First-principles data

When CaNi2AgZn2 (space group P-3m1) is calculated with r2SCAN, the average DOS within approximately ±0.2 eV of the Fermi level is 0.481 states/eV per atom. When Ti2Ni (space group I4/mmm) (+2.4% biaxial strain in the (001) plane) is calculated with HISS, the average DOS within approximately ±0.2 eV of the Fermi level is 0.493 states/eV per atom, the Fermi-surface average of vF is 5.254 10⁵ m/s, the E(ε) − E(0) is 9.183 meV atom⁻¹ and the mean biaxial stress (tension positive) is 4.675 GPa. We ran r²SCAN+rVV10 on hexagonal ScS (space group P63/mmc, #194) and found that its average DOS within approximately ±0.2 eV of the Fermi level is 0.534 states/eV per atom and its Fermi-surface average of vF is 4.354 10⁵ m/s. When VAu (space group Pmma) (on the lattice of VPt) is calculated with mBEEF (remark: doubtful: the cell isn't fully relaxed), the average DOS within approximately ±0.2 eV of the Fermi level is 0.862 states/eV per atom and the Fermi-surface average of vF is 3.012 10⁵ m/s. We ran PBEsol on tetragonal Al4CuCo3 (space group P4/mmm, #123) and found that its average DOS within approximately ±0.2 eV of the Fermi level is 0.390 states/eV per atom, its VRH shear modulus G is 107.5 GPa, its Young's modulus E in the Hill approximation is 267.7 GPa, its elastic stiffness c11 is 288.1 GPa, its elastic stiffness c12 is 119.9 GPa and its elastic stiffness c13 is 128.0 GPa. We ran WC on tetragonal AuMgP (space group P4/nmm, #129) and found that its average DOS within approximately ±0.2 eV of the Fermi level is 0.111 states/eV per atom. When Fr2RhF5 (space group P4/mmm) (-3% biaxial strain in the (001) plane) is calculated with PBEsol, the average DOS within approximately ±0.2 eV of the Fermi level is 0.770 states/eV per atom, the degree of spin polarisation around EF is -28.28 %, the maximum local spin moment is 0.143 Bohr magnetons, the E(ε) − E(0) is 5.042 meV atom⁻¹ and the mean biaxial stress (tension positive) is -1.217 GPa. When hexagonal Pd2La2GeAs (space group P-6m2, #187) is calculated with LAK, the average DOS within approximately ±0.2 eV of the Fermi level is 0.496 states/eV per atom. We ran r2SCAN on CuGeAsTe (space group R3m) and found that its average DOS within approximately ±0.2 eV of the Fermi level is 0.267 states/eV per atom and its Fermi-surface average of vF is 4.414 10⁵ m/s. We ran LDA on ScCu2Ga4 (space group R-3m) and found that its average DOS within approximately ±0.2 eV of the Fermi level is 0.289 states/eV per atom. We ran optPBE-vdW on hexagonal MgNiSc (space group P-62m, #189) and found that its average DOS within approximately ±0.2 eV of the Fermi level is 0.919 states/eV per atom. When trigonal Mo2W3NbC3 (space group P3m1, #156) is calculated with LDA, the average DOS within approximately ±0.2 eV of the Fermi level is 0.466 states/eV per atom. When tetragonal PtCuCaSi2 (space group I-4m2, #119) (+2.4% equibiaxial strain in (001), other strain components zero) is calculated with rVV10, the average DOS within approximately ±0.2 eV of the Fermi level is 0.462 states/eV per atom, the E(ε) − E(0) is 12.29 meV atom⁻¹ and the mean biaxial stress (tension positive) is 4.527 GPa. When tetragonal SnCu4Sb (space group P4/mmm, #123) is calculated with HISS+SOC, the average DOS within approximately ±0.2 eV of the Fermi level is 0.226 states/eV per atom. When trigonal Al2Pt2LuMg (space group P-3m1, #164) is calculated with PBEsol, the average DOS within approximately ±0.2 eV of the Fermi level is 0.439 states/eV per atom, the VRH shear modulus G is 49.25 GPa, the Young's modulus E in the Hill approximation is 129.6 GPa, the elastic stiffness c11 is 233.2 GPa, the elastic stiffness c12 is 116.3 GPa and the elastic stiffness c13 is 73.29 GPa. When cubic ordered ScAl0.5In0.5 (space group Fm-3m, #225) is calculated with PBEsol, the average DOS within approximately ±0.2 eV of the Fermi level is 0.499 states/eV per atom, the Fermi-surface average of vF is 2.788 10⁵ m/s, the VRH shear modulus G is 29.33 GPa, the Young's modulus E in the Hill approximation is 78.18 GPa, the elastic stiffness c11 is 84.33 GPa and the elastic stiffness c12 is 74.62 GPa.